Calculations on a surface Cu atom (bonded to 9 Cu, and to S of the adsorbate; 0.1 Å above the adsorbate-free surface's top heavy atom) beside intact adsorbed H2S on clean Cu(111) surface (adsorbed at an areal density of 1.14/nm²) with RPBE ΔSCF on r2SCAN+rVV10 geometries yield a Cu 2p3/2 BE (vs. E_F, one-point calibration to experiment) of 932.79 eV and a ΔBE(Cu 2p3/2) vs. the substrate peak of -0.02 eV.